Simulation summary

β-Si3N4 (#176), P63 starting geometry | non-SCC DFTB (tight binding) | relative energy vs. the P31c polymorph -2.90 meV/atom